Mo(110) (clean surface), S atom (bonded to H and C, and to 2 Mo of the surface) of intact adsorbed EtSH, adsorption density 0.89 nm⁻² by r2SCAN on r2SCAN+rVV10 geometries (remark: at best metastable, as a reacted form is lower) => Bader atomic charge q(S) in the electronic ground state -0.24 e, S Bader charge (core-hole state, incl. hole charge) -0.39 e, Bader electron gain ΔN of the adsorbate in response to core ionization (overestimates the transferred charge) 0.76